LaAg2Pb2 (space group I4/mmm) / r2SCAN meta-GGA / ρ_calc 9.620 g/cm³ / nearest-neighbor distance averaged over all atoms 2.987 Å / unit cell dimension a 4.608 Å / lattice parameter c 12.50 Å / mean bond length between the Pb site and its 5 nearest neighbours 2.858 Å
tetragonal N₄Pb₂TiZr (space group P4mm), lattice fixed to that of Ba₂ZrTiN₄ / DFT (PBEsol) / direction-averaged hole mass mh (harmonic mean) 0.271 m₀